DFT results

We ran r²SCAN+rVV10 on AuBaMg (space group P4/nmm, No. 129) (remark: doubtful: it includes the strain energy of another functional's geometry) and found that its formation energy is -0.57 eV per atom.
We ran r²SCAN+D3(BJ) on C$_7$H$_7$NO$_2$Te$_4$ (space group P2$_1$/c, No. 14) and found that its formation energy is 0.00 eV per atom.
When CoPd$_2$Si$_4$Zr (space group Pm, No. 6) is calculated with PET-OMat-S (machine-learned potential) (remark: doubtful: it relaxed to a cell whose proportions differ from the given one's by over 8%), the formation energy is -0.51 eV per atom.
We ran r²SCAN on C$_{14}$H$_{14}$NiO$_{16}$ (space group P$\bar{1}$, No. 2) (remark: doubtful: it includes the strain energy of another functional's geometry) and found that its formation energy is -0.79 eV per atom.